Simulation summary

Formula; Space group; Theory; Remark; Result
Sr₂Si (001) with a PbS (100) overlayer; -; r2SCAN+rVV10; -; "work of separation 1.03 J/m²; shortest distance across 2.85 Å; interface dipole 1.09 eV"
KLuS₂ (101̄4)/CdSnAs₂ (110) heterointerface; -; r2SCAN+rVV10 with HSE06 band edges; -; "valence offset (film less substrate) -1.34 eV; conduction offset (film less substrate) 1.75 eV"
Ta₃N₅ (001) with a NbAu₂ (101̄0) overlayer; -; r2SCAN+rVV10; this method failed a lab check: work of separation; work of separation 3.49 J/m²
Cr(110) on SrO(001) (rock salt structure); -; r2SCAN+rVV10; this method failed a lab check: a work of adhesion's change between two substrates; "work of separation 1.18 J/m²; work of adhesion (at most twice the metal's surface energy) 1.18 J/m²; contact angle 129 degrees"
WSTe on MoSeS; -; HSE06 with r2SCAN's spin-orbit shift; unreliable, as it has next to no gap; "calculated lower sheet's gap 1.94 eV; calculated upper sheet's gap 1.65 eV"
junction between Ga₀.₂₅In₀.₇₅As and InAs, strained to AlP₀.₂₅Sb₀.₇₅ (001); -; HSE06+SOC; -; "electron barrier from the first layer into the second -0.0265 eV; hole barrier from the first layer into the second -0.0625 eV; calculated first layer's gap 0.404 eV; calculated second layer's gap 0.315 eV"
junction between AgTaO₃ and KTaO₃, strained to KTaO₃ (001); -; a dielectric-dependent hybrid+SOC; -; "hole barrier from the first layer into the second 0.693 eV; calculated first layer's gap 3.23 eV; calculated second layer's gap 3.77 eV"
OsZr on amorphous HfO2; -; r2SCAN meta-GGA; "a learned potential made the glass; this method failed a lab check: effective work function on HfO₂"; effective work function 3.63 eV
Ca₄P₂O (001) with an Al (100) overlayer; -; r2SCAN+rVV10; this method failed a lab check: work of separation; work of separation 0.867 J/m²
P42/mnm RuO2(110) on P213 RhSi(110); -; r2SCAN+rVV10; -; "work of separation 2.36 J/m²; shortest distance across 1.70 Å; contact potential 0.367 eV"
Hf₃C₂Sb; No. 194; r2SCAN meta-GGA; -; magnetic moment 0.0 μB per atom
NiTiO₃ (0001) with a hexagonal CdSe (0001)A overlayer; -; r2SCAN+rVV10; -; "work of separation 0.866 J/m²; shortest distance across 2.33 Å; interface dipole 0.249 eV"
Ru(0001) on BaO-ended BaSnO3(001) (cubic perovskite structure); -; r2SCAN+rVV10 with HSE06 band edges; -; electron barrier -0.277 eV
CuGaSe₂ (110) with a BaO₂ (001) overlayer; -; r2SCAN+rVV10; -; "work of separation 0.468 J/m²; shortest distance across 1.92 Å; interface dipole -1.29 eV"
CuInSe₂ (110) with a K₃OI (110) overlayer, coincidence cell 2; -; r2SCAN+rVV10; -; "work of separation 0.415 J/m²; shortest distance across 3.19 Å; interface dipole -2.66 eV"
I-4 BPO4(100) on P-4m2 InGaSb2(100) [zincblende (110)]; -; r2SCAN+rVV10 with HSE06 band edges; -; "valence offset (film less substrate) -5.16 eV; conduction offset (film less substrate) 4.36 eV"